BiSc₂Se (space group #166) was studied in G₀W₀@r2SCAN, where its G0W0 electron lifetime at 2 eV equals 2.34 fs, its G₀W₀ IMFP for 2 eV electrons equals 0.6 nm, its G₀W₀ IMFP for 5 eV electrons equals 0.7 nm, its τ_h at 2 eV (G₀W₀) equals 8.6 fs and its hot-hole inelastic mean free path λ_h at 2 eV from one-shot GW equals 4.8 nm.

ZnCo₄Ti₃ (space group #166) was studied in G₀W₀@r2SCAN, where its G0W0 electron lifetime at 2 eV equals 7.8 fs, its G₀W₀ IMFP for 2 eV electrons equals 1.2 nm, its G₀W₀ IMFP for 5 eV electrons equals 0.9 nm, its τ_h at 2 eV (G₀W₀) equals 8.0 fs and its hot-hole inelastic mean free path λ_h at 2 eV from one-shot GW equals 0.96 nm.